{"formula": "3C-SiC (F-43m) with Bi on 0.926% of the C sites (4.5×10²⁰ cm⁻³)", "case": "periodic array of neutral dopants, at the undoped r2SCAN lattice, no spin-orbit coupling", "xc": "r2SCAN", "remark": "not checked against measurements; the Fermi level is uncertain", "Fermi energy measured from the bottom of the conduction band [eV]": 0.232}
{"formula": "Sn-doped InGaZnO₄ (R3m, 4% of In sites, 4.9×10²⁰ cm⁻³)", "case": "crystal with Ga and Zn in separate layers, periodic array of neutral dopants, at the undoped r2SCAN lattice, no spin-orbit coupling", "xc": "r2SCAN", "remark": "not checked against measurements", "Fermi level relative to the conduction band minimum of the undoped host at the same electron concentration with a jellium background [eV]": 0.789}
{"formula": "β-phase Ga₂O₃ (C2/m) at a doping level of 1.6×10²¹ cm⁻³ (W substituting for 4.17% of the Ga atoms)", "case": "periodic array of neutral dopants, site beside 6 O, at the undoped r2SCAN lattice, site symmetry m, no spin-orbit coupling", "xc": "LAK on r2SCAN geometries", "remark": "not checked against measurements; dopant states pin the Fermi level, so the carrier count is an estimate", "Fermi energy measured from the bottom of the conduction band [eV]": 0.230}
{"formula": "3C-SiC (F-43m) with Sb on 1.56% of the C sites (7.6×10²⁰ cm⁻³)", "case": "periodic array of neutral dopants, at the undoped r2SCAN lattice, no spin-orbit coupling", "xc": "HSE06 on r2SCAN geometries", "remark": "not checked against measurements", "Fermi level relative to the conduction band minimum of the undoped host at the same electron concentration with a jellium background [eV]": 0.436}
{"formula": "R3m InGaZnO₄ with 25% of the Zn atoms replaced by Sc (3.1×10²¹ cm⁻³)", "case": "crystal with Ga and Zn in separate layers, periodic array of neutral dopants, at the undoped r2SCAN lattice, no spin-orbit coupling", "xc": "TASK on r2SCAN geometries", "remark": "not checked against measurements", "Fermi level relative to the conduction band minimum of the undoped host at the same electron concentration with a jellium background [eV]": 1.933}
{"formula": "Hf-doped In₂O₃ (Ia-3, 9.5×10²⁰ cm⁻³, 3.12% of In sites substituted)", "case": "periodic array of neutral dopants, site beside 6 O, at the undoped r2SCAN lattice, site symmetry 2, no spin-orbit coupling", "xc": "TASK on r2SCAN geometries", "remark": "not checked against measurements; another form is close in energy, and other methods may prefer it", "Fermi energy referenced to the CBM (RBA, dopant-free host, same electron density) [eV]": 1.110, "electronic density of states at E_F from the undoped band structure, rigidly filled with the same number of conduction electrons [per eV per cm³]": 1.6e+21}
{"formula": "Si₃Ge (P-4m2) with a substitutional Sb concentration of 2.5×10²⁰/cm³ (2.08% of Ge lattice sites)", "case": "ordered alloy, periodic array of neutral dopants, at the undoped r2SCAN lattice, no spin-orbit coupling", "xc": "r2SCAN", "remark": "not checked against measurements; the sampled k-points may miss some valleys", "Fermi energy measured from the bottom of the conduction band [eV]": 0.257}
{"formula": "SnO2 (P42/mnm) with Cl on 3.12% of the O sites (1.7×10²¹ cm⁻³)", "case": "periodic array of neutral dopants, at the undoped r2SCAN lattice, site symmetry mm2, no spin-orbit coupling", "xc": "LAK on r2SCAN geometries", "remark": "not checked against measurements; another form is close in energy, and other methods may prefer it", "Fermi energy referenced to the CBM (RBA, dopant-free host, same electron density) [eV]": 1.537, "electronic density of states at E_F from the undoped band structure, rigidly filled with the same number of conduction electrons [per eV per cm³]": 2.3e+21}